Simulation summary

Formula  System  Theory  Remark  Thermochemical threshold energy at 0 K [eV]
reaction PtBr₄(g) + e⁻ → PtBr₃(g) + Br⁻(g)  -  PBE0-D3(BJ)//ωB97X-D3(BJ)  not checked against measurements; a ground state's spin is unsure  -1.60
gas-phase ion-pair formation e⁻ + Y(OMe)2 → Y(OMe)⁺ + OCH3⁻ + e⁻  -  PBE0-D3(BJ)//ωB97X-D3(BJ)  not checked against measurements  8.87
the gas-phase dissociative ionization e⁻ + AlH(nPr) → AlH + nPr⁺ (rearranged) + 2 e⁻  -  r²SCAN-D4//ωB97X-D3(BJ)  not checked against measurements  9.12
gas-phase dissociative ionization e⁻ + Rh(allyl)(CO) → Rh(CO) + allyl⁺ + 2 e⁻  -  PBE0-D3(BJ)//ωB97X-D3(BJ)  not checked against measurements  11.00
gas-phase dissociative ionization e⁻ + Ru(PhEt)(cod) → Ru(PhEt)⁺ + cod + 2 e⁻  PhEt: ethylbenzene, cod: 1,5-cyclooctadiene  ωB97M-V//ωB97X-D3(BJ)  not checked against measurements  9.55
Al–I bond cleavage on electron attachment to gas-phase AlI giving I⁻ and neutral Al  -  PBE0-D3(BJ)//ωB97X-D3(BJ)  not checked against measurements  0.70
the gas-phase dissociative ionization e⁻ + Al(O2CH)2 → Al(O2CH)⁺ + O2CH + 2 e⁻  -  CCSD(T)//ωB97X-D3(BJ)  not checked against measurements  12.29
gas-phase ion-pair formation e⁻ + SiMe(SH) → SiMe⁺ + SH⁻ + e⁻  -  PBE0-D3(BJ)//ωB97X-D3(BJ)  not checked against measurements  8.68
gas-phase dissociative ionization e⁻ + ZnEt(NEtMe) → ZnEt⁺ + NEtMe + 2 e⁻  -  r²SCAN-D4//ωB97X-D3(BJ)  not checked against measurements  9.84
gas-phase dissociative electron attachment e⁻ + MeNHNH2 → NH2NHCH2 + H⁻  parent molecule: methylhydrazine  CCSD(T)//ωB97X-D3(BJ)  not checked against measurements  3.22
gas-phase dissociative ionization e⁻ + Ir(PMe3) → Ir + PMe3⁺ + 2 e⁻  -  ωB97M-V//ωB97X-D3(BJ)  not checked against measurements; unsure, as CCSD(T) disagrees; includes a large, rough spin-orbit shift  10.33
gas-phase ion-pair formation e⁻ + GeHMe3 → GeHMe2⁺ + CH3⁻ + e⁻  -  CCSD(T)//ωB97X-D3(BJ)  not checked against measurements  10.16